DFT results

formula  symmetry  method  hole eff. mass (b direction) [m₀]  a-axis hole effective mass [m₀]
orthorhombic RbCdVF6  #74  r2SCAN+U  2.8  23